formula & symmetry & functional & result \\
\hline
Sr3CoSb2O9 & C2/m, #12 & r2SCAN+U & nearest neighbours (Sb–O) 1.94 Å; nearest neighbours (Co–O) 2.07 Å; nearest neighbours (Sr–O) 2.52 Å \\
Hf2TiRu3 & P4/mmm & r²SCAN & shear modulus 108 GPa; Young's modulus 277 GPa; Poisson ratio 0.28; density 12.2 g/cm³; hydrostatic bulk modulus 214 GPa; universal anisotropy index 0.40 \\